Simulation summary

hydroxylated monoclinic ZrO2(001), with 7.5 bridging OH per nm², N atom (in C8H26HfN4; bonded to 2 C and Hf; one of 2 alike) of reacted Hf(NMe2)4 (turned into C8H26HfN4 (with H2 from the slab, on O)), coverage 0.93 per nm² by r2SCAN on r2SCAN+rVV10 geometries (remark: other products may be lower) → atoms-in-molecules (AIM) charge on N in the ground state -1.28 e, net Bader charge of the core-ionized nitrogen atom, core-hole charge included -1.20 e, screening electrons gained by the adsorbate with the core hole (Bader count, which overstates charge transfer) 0.16, range of initial-state N 1s core-level shifts among like atoms (max − min) 0.15 eV
an O vacancy with added N near the interface of amorphous Hf0.5Zr0.5O2 on amorphous SiO2, 1.2 Å into the amorphous Hf0.5Zr0.5O2 from interface 1 by HSE06 (remark: one site in one model; a metastable level; this method missed its lab check) → thermodynamic charge-state transition energy (0/-1) measured from the valence band top of amorphous Hf0.5Zr0.5O2 1.99 eV